Calculated properties

| Crystal | System | Theory | Remark | Result |
|---|---|---|---|---|
| amorphous SiO2 with 1.4 free OH per nm² | one impact of a neutral 50 eV Ar atom, incident at 30° from the normal, on a line that passes 1.84 Å from O 1.0 Å below the top and 1.53 Å from O 2.8 Å below the top, slab at 0 K, depths below the host's highest atom, negative above it | r2SCAN molecular dynamics | one trajectory, not a mean; a learned potential made the glass | E_kin,proj(t = 130.6 fs) 9.53 eV |
| Cl-passivated 2×1 Si(100) surface with each dimer atom capped by a single Cl | one impact of a neutral 50 eV Ar atom, incident along the normal, on a line that passes 0.51 Å from Cl 1.9 Å above the top and 0.27 Å from Si at the top, slab at 0 K, depths below the host's highest atom, negative above it | r2SCAN molecular dynamics | one trajectory, not a mean | E_kin,proj(t = 37.6 fs) 8.33 eV; E_kin,proj(t = 62.5 fs) 4.35 eV; E_kin,proj(t = 142.2 fs) 1.39 eV; E_kin,proj(t = 208.2 fs) 1.96 eV; E_kin,proj(t = 250.2 fs) 2.03 eV |
| clean W(100) | one impact of a neutral 25 eV He atom, projectile launched perpendicular to the surface, aimed to miss top-layer tungsten by 0.53 Å and tungsten 1.5 Å deep by 1.73 Å, 0 K substrate, depths taken from the highest host atom, negative above it | r2SCAN molecular dynamics | one trajectory, not a mean | E_kin,proj(t = 13.1 fs) 22.17 eV; E_kin,proj(t = 17.1 fs) 23.04 eV; E_kin,proj(t = 20.9 fs) 23.61 eV; E_kin,proj(t = 24.8 fs) 23.67 eV; E_kin,proj(t = 28.6 fs) 23.75 eV |
| clean Cu(111) | one impact of a neutral 5 eV H atom, incident along the normal, on a line that passes 0.71 Å from Cu at the top and 1.90 Å from Cu at the top, slab at 0 K, at the moment of the greatest force on the projectile | r2SCAN molecular dynamics | the total energy wasn't well conserved; one trajectory, not a mean; leaves out the loss to the electrons, which may be larger | E_kin of the projectile 3.32 eV |
| bare Pt(111) | one impact of a neutral 14.3 eV Xe atom, incident at 45° from the normal, on a line that passes 1.72 Å from Pt at the top and 1.99 Å from Pt at the top, slab at 0 K, depths below the host's highest atom, negative above it | r2SCAN molecular dynamics | one trajectory, not a mean | E_kin,proj(t = 1.3 fs) 14.36 eV; E_kin,proj(t = 16.5 fs) 14.40 eV; E_kin,proj(t = 30.6 fs) 14.40 eV; E_kin,proj(t = 44.8 fs) 14.30 eV; E_kin,proj(t = 59 fs) 13.76 eV; E_kin,proj(t = 73.9 fs) 11.16 eV |
| graphite(0001) | one impact of a neutral 5 eV Ar atom, incident at 45° from the normal, on a line that passes 1.26 Å from C at the top and 0.43 Å from C at the top, slab at 0 K, depths below the host's highest atom, negative above it | r2SCAN molecular dynamics | the total energy wasn't well conserved; one trajectory, not a mean | E_kin,proj(t = 1.3 fs) 5.03 eV; E_kin,proj(t = 15.6 fs) 4.92 eV; E_kin,proj(t = 28.6 fs) 4.31 eV; E_kin,proj(t = 44.2 fs) 2.82 eV; E_kin,proj(t = 62.4 fs) 2.27 eV; E_kin,proj(t = 80.6 fs) 2.45 eV |
| surface-fluorinated monoclinic HfO2(-111) (F areal density 18.3 nm⁻²) | one impact of a neutral 25 eV Ar atom, incident along the normal, aimed at a point 0.1 Å from the highest atom, which is F, on a line that passes 0.08 Å from F 1.8 Å above the top and 0.69 Å from Hf at the top, slab at 0 K, at the moment of the greatest force on the projectile | r2SCAN molecular dynamics | the total energy wasn't well conserved; one trajectory, not a mean | E_kin of the projectile 7.26 eV |